First-principles data

K3FeIn2O6 (space group #12) by HSE06 → calculated E_gap 3.54 eV
LaAuAl3 (space group #107) by r2SCAN → mean Bader effective charge Q_B of La 1.45 e, mean Bader effective charge Q_B of Au -3.09 e, mean Bader effective charge Q_B of Al 0.55 e
TiFe4Cu (space group #216) by r2SCAN → cell volume per atom 12.8 Å³/atom
Ca3La2N4 (space group #12) by r2SCAN → shortest La–N bond length 2.34 angstrom, shortest Ca–N bond length 2.46 angstrom